Simulation summary

With PBEsol, we obtain for the [11̄1]-oriented step edge on the (110) face of nickel monoaluminide (NiAl) [Pm3̄m, #221] (one atomic layer in height, derived from (3 2 1̄) without reconstruction, steps separated by terraces of width 5.8 Å) a reduction in step energy per period due to relaxation of 120 meV, a number of missing neighbors within 2.98 Å per step period, in excess of those of the terraces of 4, a repeat distance along the step of 4.96 angstrom and a height of the surface step of 2.02 angstrom.